PBEsol ΔSCF on r2SCAN+rVV10 geometries gives a C atom (in C2H6N; bonded to 3 H and N; C-N 1.47 Å; one of 2 alike) of reacted Sn(NMe2)4 (split into C4H12N2Sn (with no bond to the surface), C2H6N (on Si) and C3H9N (with CH3 from the slab, with no bond to the surface)) on α-cristobalite SiO<sub>2</sub>(101) surface with 2.4 OSi(CH3)3 and 2.4 OH groups per nm² (adsorption density 0.61 nm⁻²) (remark: its lab check passed, but had no case like this; one of several forms of this termination; other products may be lower) a C 1s binding energy (referenced to the vacuum level of the adsorbate-free surface, calibrated to one measured line) of 289.57 eV.

RPBE ΔSCF on r2SCAN+rVV10 geometries predicts that a C atom (bonded to 3 H and C) of intact adsorbed BuOH on Ru(0001), with a quarter layer of O in hcp hollows (2×2) (coverage 0.99 per nm²) (remark: its lab check passed, but had no case like this; the hole is probably overscreened in this small cell) has a binding energy of the C 1s photoemission line (zero at the Fermi level, calibrated using one measured line) of 284.56 eV.